DFT results

YYb2F7 [C2/c] by r2SCANh -> calculated band gap 1.9 eV
La3Eu4Rh4Te5 [R-3m] by DFT (PBE) -> density 7.25 g cm⁻³, E_hull (compound itself excluded from the hull) 57 meV/atom, cohesive energy 4.71 eV/atom, electronic density of states at the Fermi level N(EF) 0.95 per eV per atom
LuCuSb2 [P4/nmm] by DFT (r2SCAN) -> rigidity modulus 22 GPa, modulus of elasticity 59 GPa
Eu4As2O [I4/mmm] by r2SCAN+rVV10 -> total magnetic moment per atom 4.0 μ_B/atom
CuRbSb2Se2S2 [Cmcm] by r2SCAN+rVV10 -> rigidity modulus 20.6 GPa, modulus of elasticity 53.9 GPa
HgMgSiS4 [I-4] by DFT (r2SCAN) -> density 3.74 g cm⁻³
ordered BeI1.5Br0.5 [P222_1] by r2SCAN+rVV10 -> total magnetic moment per atom 0.0 μ_B/atom
TiP2O6 [R-3] by DFT (r2SCAN) -> density 2.88 g cm⁻³, E_hull (compound itself excluded from the hull) 33 meV/atom, cohesive energy 5.75 eV/atom